Simulation summary

K2Zn3H8 (space group P4bm)
functional: r2SCAN
total magnetic moment per atom: 0.0 Bohr magnetons per atom

Ti2Nb2C3As (space group P63/mmc)
functional: PBEsol
density: 6.84 g cm⁻³
formation energy ΔEcp relative to the most competing phases: 43 meV per atom
DOS at the Fermi level: 0.40 per eV per atom